DFT results

When a near-interface N-Si2 dangling bond in the Si₃N₄/Si(001) system (0.1 Å into the amorphous Si3N4 from interface 1, total charge 0, reaction: N• + H2 → N-H + H) is calculated with HSE06 + transition-state theory with a kT/h prefactor (remark: one path at one site in one model; the released atom ends up bonded, not free; a carrier stays in the bands, so the reacting atoms have another charge; not checked against measurements), the log10 k_f (k_f in s⁻¹, ZPE-corrected) at 125 °C is 6.0, the log10 k_f (k_f in s⁻¹, ZPE-corrected) at 400 °C is 9.1, the decadic logarithm of the ZPVE-corrected rate constant of the reverse reaction in s⁻¹ at 125 °C is -2.0 and the decadic logarithm of the ZPVE-corrected rate constant of the reverse reaction in s⁻¹ at 400 °C is 4.3.
We ran r2SCAN+rVV10 + transition-state theory with a kT/h prefactor on a dangling bond of Si3≡Si• type near the Si(001)/HfO₂ interface (0.7 Å into the Si from interface 2, the lower (001) face of Si against HfO2, total charge 0, reaction: Si• + NH3 → Si-NH2 + H) (remark: one path at one site in one model; the released atom ends up bonded, not free; more than one step, with one saddle converged; not checked against measurements) and found that its log10 k_f (k_f in s⁻¹, ZPE-corrected) at 125 °C is 1.6, its log10 k_f (k_f in s⁻¹, ZPE-corrected) at 400 °C is 6.4, its decadic logarithm of the ZPVE-corrected rate constant of the reverse reaction in s⁻¹ at 125 °C is -1.4 and its decadic logarithm of the ZPVE-corrected rate constant of the reverse reaction in s⁻¹ at 400 °C is 4.7.
When a threefold-coordinated N with a dangling bond (bonded to two Si and one Al) near Si₃N₄/Al₀.₂₅Ga₀.₇₅N interfaces on polar Al₀.₂₅Ga₀.₇₅N faces (1.2 Å into the amorphous Si3N4 from interface 1, the metal face, (0001), of Al0.25Ga0.75N against Si3N4, total charge +1, reaction: N-H + H on an anion → bare N + H2) is calculated with HISS + transition-state theory with a kT/h prefactor (remark: one path at one site in one model; an end point may not be fully relaxed; more than one step, with one saddle converged; a lower spin state wasn't relaxed; not checked against measurements), the log10 k_f (k_f in s⁻¹, ZPE-corrected) at 125 °C is -54.5 and the log10 k_f (k_f in s⁻¹, ZPE-corrected) at 400 °C is -26.7.
We ran HSE06 + transition-state theory with a kT/h prefactor on an O vacancy near the interface of SiO2 on the polar faces of GaN (0.7 Å into the amorphous SiO2 from interface 1, the Ga face, (0001), of GaN against SiO2, total charge +2, reaction: H in the O vacancy + H on a nearby anion → the vacancy + H2) (remark: one path at one site in one model; the reactants have a lower arrangement; not checked against measurements) and found that its log10 k_f (k_f in s⁻¹, ZPE-corrected) at 125 °C is -6.4 and its log10 k_f (k_f in s⁻¹, ZPE-corrected) at 400 °C is 1.7.
We ran r2SCAN+rVV10 + transition-state theory with a kT/h prefactor on an undercoordinated C atom substituting for Si in the topmost layer and bonded only to three C near the boundary between SiO₂ and the polar faces of 4H-SiC (model 4) (0.9 Å into the 4H-SiC from interface 1, the Si face, (0001), of 4H-SiC against SiO2, total charge 0, reaction: C• + HF → C-F + H) (remark: one path at one site in one model; not checked against measurements) and found that its log10 k_f (k_f in s⁻¹, ZPE-corrected) at 125 °C is -15.0, its log10 k_f (k_f in s⁻¹, ZPE-corrected) at 400 °C is -3.3, its decadic logarithm of the ZPVE-corrected rate constant of the reverse reaction in s⁻¹ at 125 °C is 3.2 and its decadic logarithm of the ZPVE-corrected rate constant of the reverse reaction in s⁻¹ at 400 °C is 7.4.
We ran r2SCAN+rVV10 + transition-state theory with a kT/h prefactor on Si dangling bond (two Si and one O back bonds) near the interface of HfO₂ on Si(001) with a SiO₂ interlayer (0.6 Å into the Si from interface 1, the upper (001) face of Si against SiO2, total charge 0, reaction: Si-F + H2O → Si-OH + HF) (remark: one path at one site in one model; not checked against measurements) and found that its log10 k_f (k_f in s⁻¹, ZPE-corrected) at 125 °C is -1.2, its log10 k_f (k_f in s⁻¹, ZPE-corrected) at 400 °C is 4.8, its decadic logarithm of the ZPVE-corrected rate constant of the reverse reaction in s⁻¹ at 125 °C is -21.2 and its decadic logarithm of the ZPVE-corrected rate constant of the reverse reaction in s⁻¹ at 400 °C is -7.0.
When Si_3≡Si• near SiO₂ on Si₀.₇₅Ge₀.₂₅(001) strained to the Si lattice (0.8 Å into the Si0.75Ge0.25 from interface 2, total charge 0, reaction: Si-H → H in one of that atom's back bonds) is calculated with HSE06 + transition-state theory with a kT/h prefactor (remark: one path at one site in one model; this method missed its lab check), the log10 k_f (k_f in s⁻¹, ZPE-corrected) at 125 °C is -8.4, the log10 k_f (k_f in s⁻¹, ZPE-corrected) at 400 °C is 0.5, the decadic logarithm of the ZPVE-corrected rate constant of the reverse reaction in s⁻¹ at 125 °C is 9.4 and the decadic logarithm of the ZPVE-corrected rate constant of the reverse reaction in s⁻¹ at 400 °C is 11.1.
We ran HSE06 + transition-state theory with a kT/h prefactor on a Si dangling bond (backed by two O and one Si) near the interface of SiO2 on Si(110) (1.4 Å into the amorphous SiO2 from interface 1, total charge 0, reaction: Si-H → bare Si + H in a nearby bond) (remark: one path at one site in one model; the bonds that change differ from those named; a lower spin state wasn't relaxed; this method missed its lab check) and found that its log10 k_f (k_f in s⁻¹, ZPE-corrected) at 125 °C is -26.9, its log10 k_f (k_f in s⁻¹, ZPE-corrected) at 400 °C is -10.4, its decadic logarithm of the ZPVE-corrected rate constant of the reverse reaction in s⁻¹ at 125 °C is 3.5 and its decadic logarithm of the ZPVE-corrected rate constant of the reverse reaction in s⁻¹ at 400 °C is 7.6.